When La2MgTe4 (space group I-42d) is calculated with r2SCAN+rVV10, the occupation n_5d per La atom is 1.9, the occupation n_4f per La atom is 0.2, the mean energy of the filled lanthanum 4f states measured from the valence band edge is -1.35 eV, the occupation n_5s per Te atom is 1.7, the mean energy of the filled tellurium 5s states measured from the valence band edge is -10.53 eV and the occupation n_5p per Te atom is 4.7. When ScFe4As12 (space group Im-3) is calculated with r2SCAN, the occupation n_3d per Sc atom is 1.8, the occupied Sc 3d band centre relative to E_F is -2.47 eV, the occupation n_3d per Fe atom is 7.0, the occupied Fe 3d band centre relative to E_F is -1.66 eV, the occupation n_4s per As atom is 1.7 and the occupied As 4s band centre relative to E_F is -10.94 eV. When Sr4CuTi3O12 (space group Im-3m) is calculated with r2SCAN, the occupation n_3d per Cu atom is 8.8, the occupied Cu 3d band centre relative to E_F is -4.08 eV, the occupation n_3d per Ti atom is 2.0, the occupied Ti 3d band centre relative to E_F is -3.31 eV, the occupation n_2p per O atom is 5.0 and the occupied O 2p band centre relative to E_F is -2.22 eV. When BaPd2Si4 (space group I4/mmm) is calculated with r2SCAN, the occupation n_5p per Ba atom is 6.0, the occupied Ba 5p band centre relative to E_F is -13.45 eV, the occupation n_4d per Pd atom is 9.3, the occupied Pd 4d band centre relative to E_F is -4.04 eV, the occupation n_3p per Si atom is 2.9 and the occupied Si 3p band centre relative to E_F is -3.27 eV. When Zr4Mn2In5 (space group P2/m) is calculated with r2SCAN, the occupation n_5p per In atom is 2.2 and the occupied In 5p band centre relative to E_F is -2.80 eV. When BaSrAuSi3 (space group Fmmm) is calculated with r2SCAN, the occupation n_5p per Ba atom is 6.0, the occupied Ba 5p band centre relative to E_F is -13.41 eV, the occupation n_5d per Au atom is 9.7, the occupied Au 5d band centre relative to E_F is -5.21 eV, the occupation n_3p per Si atom is 3.4 and the occupied Si 3p band centre relative to E_F is -2.86 eV. We ran r2SCAN on Hf3Zr2TaN6 (space group C2/m) and found that its occupation n_5d per Hf atom is 2.3, its occupied Hf 5d band centre relative to E_F is -5.08 eV, its occupation n_4d per Zr atom is 2.5, its occupied Zr 4d band centre relative to E_F is -4.33 eV, its occupation n_5d per Ta atom is 3.4 and its occupied Ta 5d band centre relative to E_F is -3.89 eV. We ran r2SCAN+rVV10 on NaTl2SnCl5 (space group Cmc21) and found that its occupation n_3p per Cl atom is 5.5 and its mean energy of the filled chlorine 3p states measured from the valence band edge is -2.37 eV. We ran r2SCAN+rVV10 on CsKTiSeS2 (space group C2/m) and found that its occupation n_5p per Cs atom is 6.0, its mean energy of the filled cesium 5p states measured from the valence band edge is -7.43 eV, its occupation n_3p per K atom is 6.0, its mean energy of the filled potassium 3p states measured from the valence band edge is -12.85 eV, its occupation n_3d per Ti atom is 2.7 and its mean energy of the filled titanium 3d states measured from the valence band edge is -1.80 eV. When C8H6CdClN3O3S (space group P21) is calculated with r2SCAN+rVV10, the occupation n_4d per Cd atom is 10, the mean energy of the filled cadmium 4d states measured from the valence band edge is -6.02 eV, the occupation n_2p per C atom is 2.8, the mean energy of the filled carbon 2p states measured from the valence band edge is -4.57 eV, the occupation n_2p per O atom is 4.9 and the mean energy of the filled oxygen 2p states measured from the valence band edge is -2.67 eV. We ran r2SCAN+rVV10 on Tl2AgU2Se6 (space group C2/m) and found that its occupation n_5f per U atom is 2.8, its occupied U 5f band centre relative to E_F is -1.18 eV, its occupation n_4p per Se atom is 4.4 and its occupied Se 4p band centre relative to E_F is -2.64 eV. When FeCo7 (space group P4/mmm) is calculated with r2SCAN, the occupation n_3d per Fe atom is 6.7, the occupied Fe 3d band centre relative to E_F is -3.05 eV, the occupation n_3d per Co atom is 7.8 and the occupied Co 3d band centre relative to E_F is -2.88 eV. We ran r2SCAN+rVV10 on Cs3AsTe3 (space group C2/m) and found that its occupation n_5p per Cs atom is 6.0, its mean energy of the filled cesium 5p states measured from the valence band edge is -8.72 eV, its occupation n_4s per As atom is 1.8, its mean energy of the filled arsenic 4s states measured from the valence band edge is -10.62 eV, its occupation n_4p per As atom is 3.1 and its mean energy of the filled arsenic 4p states measured from the valence band edge is -3.37 eV. We ran r2SCAN on β-yttrium borohydride and found that its occupation n_4d per Y atom is 1.5, its mean energy of the filled yttrium 4d states measured from the valence band edge is -2.18 eV, its occupation n_2p per B atom is 2.7, its mean energy of the filled boron 2p states measured from the valence band edge is -1.28 eV, its occupation n_1s per H atom is 0.9 and its mean energy of the filled hydrogen 1s states measured from the valence band edge is -2.39 eV. When Sr2Pd4Al5 (space group Pnma) is calculated with r2SCAN, the occupation n_4d per Pd atom is 9.4, the occupied Pd 4d band centre relative to E_F is -3.70 eV, the occupation n_3p per Al atom is 2.3 and the occupied Al 3p band centre relative to E_F is -3.20 eV. We ran r2SCAN+U on TlZn2PuCl8 (space group R-3) and found that its occupation n_5f per Pu atom is 5.2, its mean energy of the filled plutonium 5f states measured from the valence band edge is -0.63 eV, its occupation n_3p per Cl atom is 5.5 and its mean energy of the filled chlorine 3p states measured from the valence band edge is -2.45 eV. We ran r2SCAN+rVV10 on SrCuScTe3 (space group P21/m) and found that its occupation n_5p per Te atom is 4.9 and its mean energy of the filled tellurium 5p states measured from the valence band edge is -2.91 eV. When Ni5SnS2 (space group I4/mmm) is calculated with r2SCAN+rVV10, the occupation n_3p per S atom is 4.5 and the occupied S 3p band centre relative to E_F is -4.58 eV. We ran r2SCAN on BaSr5Pt3 (space group P2/m) and found that its occupation n_5p per Ba atom is 6.0, its occupied Ba 5p band centre relative to E_F is -13.90 eV, its occupation n_5d per Pt atom is 9.6 and its occupied Pt 5d band centre relative to E_F is -2.73 eV. When CoMnAlO4 (space group P4122) is calculated with r2SCAN+U, the occupation n_3d per Co atom is 7.2, the mean energy of the filled cobalt 3d states measured from the valence band edge is -2.64 eV, the occupation n_3d per Mn atom is 5.2, the mean energy of the filled manganese 3d states measured from the valence band edge is -2.15 eV, the occupation n_3p per Al atom is 0.6 and the mean energy of the filled aluminum 3p states measured from the valence band edge is -5.18 eV. We ran r2SCAN on Y2NiIr2 (space group Immm) and found that its occupation n_4d per Y atom is 2.0, its occupied Y 4d band centre relative to E_F is -2.79 eV, its occupation n_3d per Ni atom is 8.8, its occupied Ni 3d band centre relative to E_F is -1.66 eV, its occupation n_5d per Ir atom is 8.1 and its occupied Ir 5d band centre relative to E_F is -2.81 eV. When ordered CaAs0.5P0.5 (space group P3m1) is calculated with r2SCAN+rVV10, the occupation n_4s per As atom is 1.8, the mean energy of the filled arsenic 4s states measured from the valence band edge is -10.43 eV, the occupation n_4p per As atom is 4.4, the mean energy of the filled arsenic 4p states measured from the valence band edge is -2.28 eV, the occupation n_3p per P atom is 4.5 and the mean energy of the filled phosphorus 3p states measured from the valence band edge is -2.39 eV. When Y3PtGa3 (space group C2/m) is calculated with r2SCAN, the occupation n_4d per Y atom is 1.9, the occupied Y 4d band centre relative to E_F is -1.99 eV, the occupation n_5d per Pt atom is 8.9, the occupied Pt 5d band centre relative to E_F is -3.53 eV, the occupation n_4s per Ga atom is 1.1 and the occupied Ga 4s band centre relative to E_F is -6.39 eV. We ran r2SCAN on La2PtAgGe4 (space group Amm2) and found that its occupation n_4d per Ag atom is 9.7, its occupied Ag 4d band centre relative to E_F is -5.77 eV, its occupation n_4s per Ge atom is 1.4, its occupied Ge 4s band centre relative to E_F is -8.80 eV, its occupation n_4p per Ge atom is 2.8 and its occupied Ge 4p band centre relative to E_F is -3.23 eV. We ran r2SCAN on MnTa6C3S6 (space group C2/m) and found that its occupation n_3d per Mn atom is 5.3, its occupied Mn 3d band centre relative to E_F is -3.79 eV, its occupation n_5d per Ta atom is 3.8, its occupation n_2p per C atom is 3.4, its occupied C 2p band centre relative to E_F is -5.20 eV and its occupation n_3p per S atom is 4.6. We ran r2SCAN on Sr2ScSbO6 (space group I4/m) and found that its occupation n_2p per O atom is 5.2 and its mean energy of the filled oxygen 2p states measured from the valence band edge is -1.84 eV. When SrCaHfSnO6 (space group F-43m) is calculated with r2SCAN, the occupation n_5d per Hf atom is 1.9, the mean energy of the filled hafnium 5d states measured from the valence band edge is -3.10 eV, the occupation n_5s per Sn atom is 0.6, the mean energy of the filled tin 5s states measured from the valence band edge is -6.37 eV, the occupation n_5p per Sn atom is 0.9 and the mean energy of the filled tin 5p states measured from the valence band edge is -3.91 eV. When TiMn2Pt9 (space group P4/mmm) is calculated with r2SCAN, the occupation n_3d per Ti atom is 2.8, the occupied Ti 3d band centre relative to E_F is -3.08 eV, the occupation n_3d per Mn atom is 5.5, the occupied Mn 3d band centre relative to E_F is -2.91 eV, the occupation n_5d per Pt atom is 9.0 and the occupied Pt 5d band centre relative to E_F is -3.60 eV. We ran r2SCAN on La2NiScSe5 (space group Cmc21) and found that its occupation n_5d per La atom is 1.8, its occupation n_4f per La atom is 0.2, its occupied La 4f band centre relative to E_F is -2.41 eV, its occupation n_3d per Ni atom is 8.7, its occupied Ni 3d band centre relative to E_F is -1.94 eV and its occupation n_3d per Sc atom is 1.7. When Sr3Pt4Si2 (space group C2/m) is calculated with r2SCAN, the occupation n_5d per Pt atom is 9.2, the occupied Pt 5d band centre relative to E_F is -3.44 eV, the occupation n_3p per Si atom is 3.1 and the occupied Si 3p band centre relative to E_F is -3.62 eV. When LaPt2SnSb (space group P4/nmm) is calculated with r2SCAN, the occupation n_5s per Sn atom is 1.4, the occupied Sn 5s band centre relative to E_F is -8.02 eV, the occupation n_5p per Sn atom is 2.7, the occupied Sn 5p band centre relative to E_F is -3.61 eV, the occupation n_5s per Sb atom is 1.5 and the occupied Sb 5s band centre relative to E_F is -10.39 eV. We ran r2SCAN on Ba4Nb2WO12 (space group R3m) and found that its occupation n_5p per Ba atom is 5.9, its mean energy of the filled barium 5p states measured from the valence band edge is -10.24 eV, its occupation n_4d per Nb atom is 2.6, its mean energy of the filled niobium 4d states measured from the valence band edge is -3.10 eV, its occupation n_5d per W atom is 3.1 and its mean energy of the filled tungsten 5d states measured from the valence band edge is -4.01 eV.